| formula | case | theory | remark | result |
|---|---|---|---|---|
| amorphous 1:2:1 indium-gallium-zinc oxide | O atom (bonded to 2 Ga and 1 Zn; to 1 In, 2 Ga and 1 Zn without the defect; 3.90 Å from the defect) at interstitial H (charge -1; as a hydroxyl; nearest metals Ga at 2.3 Å, In at 2.5 Å, Ga at 2.6 Å, In at 2.8 Å and Ga at 2.9 Å) | LAK on r2SCAN geometries | such values missed their lab check; a learned potential made the glass; it may ionize in a larger cell; metals trap two of the electrons, and in HSE06 such forms are almost never as stable as charge +1; includes a lasting rearrangement of the glass | quadrupole coupling C_Q of ¹⁷O -3.35 MHz |
| amorphous 3:2:1 indium-gallium-zinc oxide | O atom (bonded to 2 In and 2 Ga at 1.89 to 2.37 Å), pristine, quenched model 1 | HSE06 on r2SCAN geometries | such values missed their lab check; a learned potential made the glass | quadrupole coupling C_Q of ¹⁷O 3.29 MHz |
| amorphous Ga2O3 | O atom (bonded to 3 Ga at 1.85 to 1.87 Å), defect-free, quenched sample 2 | HSE06 on r2SCAN geometries | such values missed their lab check; a learned potential made the glass | quadrupole coupling C_Q of ¹⁷O 6.03 MHz |
| amorphous 4:2:3 indium-gallium-zinc oxide | O atom (neighbours Zn at 2.00 Å (which has 4 O), In at 2.09 Å (5 O), In at 2.20 Å (5 O), In at 2.45 Å (6 O); 2.23 Å from the defect) at an O vacancy (charge +2; the missing O was bonded to 2 In, 1 Ga and 1 Zn; nearest metals Zn at 2.0 Å, In at 2.3 Å, In at 2.4 Å, Ga at 2.5 Å and Ga at 2.7 Å) | LAK on r2SCAN geometries | such values missed their lab check; a learned potential made the glass | quadrupole coupling C_Q of ¹⁷O 2.83 MHz; field-gradient asymmetry η 0.49 |
| amorphous 2:1:2 indium-gallium-zinc oxide | O atom (of a hydroxyl; neighbours Zn at 1.90 Å (which has 4 O), In at 2.10 Å (6 O); H at 1.011 Å; 1.01 Å from the defect) at interstitial H (charge -1; as a hydroxyl; nearest metals Zn at 2.3 Å, Zn at 2.4 Å, In at 2.5 Å, In at 2.7 Å and In at 3.3 Å) | HSE06 on r2SCAN geometries | such values missed their lab check; a learned potential made the glass; metals trap two of the electrons, and in HSE06 such forms are almost never as stable as charge +1; includes a lasting rearrangement of the glass | quadrupole coupling C_Q of ¹⁷O 4.08 MHz; field-gradient asymmetry η 0.60 |
| amorphous 3:1:1 indium-gallium-zinc oxide | O atom (bonded to 4 In; 2.90 Å from the defect) at interstitial H (charge +1; as a hydroxyl; nearest metals In at 2.5 Å, Ga at 2.6 Å, In at 2.7 Å, In at 2.7 Å and In at 2.8 Å) | DFT (r2SCAN) | such values missed their lab check; a learned potential made the glass | quadrupole coupling C_Q of ¹⁷O -3.09 MHz; field-gradient asymmetry η 0.50 |
| amorphous In-Ga-Zn oxide (In:Ga:Zn = 2:1:1) | O atom (bonded to 2 In and 1 Ga; 3.87 Å from the defect) at an O vacancy (charge 0; the missing O was bonded to 2 In and 2 Zn; nearest metals In at 1.3 Å, In at 1.8 Å, Zn at 2.3 Å, Zn at 2.7 Å and Ga at 3.5 Å) | DFT (r2SCAN) | such values missed their lab check; a learned potential made the glass; includes a lasting rearrangement of the glass | quadrupole coupling C_Q of ¹⁷O 5.69 MHz; field-gradient asymmetry η 0.13 |
| amorphous InGaZnO4 (cooled at 3 K/ps) | O atom (bonded to 1 In and 2 Ga; 3.22 Å from the defect) at an O vacancy (charge 0; the missing O was bonded to 3 In; nearest metals In at 1.9 Å, In at 2.0 Å, In at 2.1 Å, Zn at 2.9 Å and Ga at 3.4 Å) | LAK on r2SCAN geometries | such values missed their lab check; a learned potential made the glass | quadrupole coupling C_Q of ¹⁷O 5.03 MHz |